Computed values

NbTiO4 in P-4m2, no. 115, at 3 gigapascals by HSE06 => maximum spin magnetic moment on a single atom 0.581 μ_B